Computed values

* regular Si–Si linkage near the (001) Si/SiO2 interface (model #3), 1.6 Å into the Si from interface 1, total charge 0, reaction: Si-Si + HCl → Si-Cl + H-Si: HISS (remark: one path at one site in one model; not checked against measurements) E_IS relative to neutral site + HCl(g) 0.68 eV, energy of the final state with respect to the neutral site plus free HCl 1.17 eV
* regular Si-N bond near the interface of nitrided SiO2 on the polar faces of 4H-SiC, 0.3 Å into the amorphous SiO2 from interface 1, the Si face, (0001), of 4H-SiC against nitrided SiO2, total charge 0, reaction: among the atoms of Si-N + HCl, a step that breaks Si-C and Cl-H and forms Si-Cl, Si-C and N-H: r2SCAN+rVV10 (remark: one path at one site in one model; the reactants have a lower arrangement; not checked against measurements) E_IS relative to neutral site + HCl(g) 1.57 eV